At the RPBE level, W diffusion in the Mo bulk (remark: the same calculation in r2SCAN missed its lab check) shows an E(substitutional W) − E(most stable W state there) of 0.00 eV and an energy of the W_Mo–V_Mo pair relative to the most stable W state there of 2.76 eV. According to r²SCAN, W diffusion along the (21-31) twin boundary in hcp Ru (remark: this method missed its lab check) has an E(substitutional W) − E(most stable W state there) of 0.00 eV, an energy of the W_Ru–V_Ru pair relative to the most stable W state there of 1.34 eV and a relative energy of the W interstitial or interstitialcy, referenced to the most stable W state there of 1.71 eV. At the RPBE level, W diffusion along the coincidence interface of Mo(110) with Si-terminated 3C-SiC(111) (matched at 6:5 surface cells, rotated by 19.5°, SiC strained by 2.3% and 0.2%) (remark: the same calculation in r2SCAN missed its lab check; an idealized interface) shows an E(substitutional W) − E(most stable W state there) of 0.00 eV, an energy of the W_Mo–V_Mo pair relative to the most stable W state there of 1.01 eV and a relative energy of the W interstitial or interstitialcy, referenced to the most stable W state there of 1.88 eV.